{"compound": "BiAcSr2O6", "space_group": "#14", "method": "DFT (r2SCAN)", "mean atoms-in-molecules (AIM) basin volume for Sr [Å3]": 17.4, "mean atoms-in-molecules (AIM) basin volume for Bi [Å3]": 12.7, "mean atoms-in-molecules (AIM) basin volume for Ac [Å3]": 21.5, "mean atoms-in-molecules (AIM) basin volume for O [Å3]": 15.9}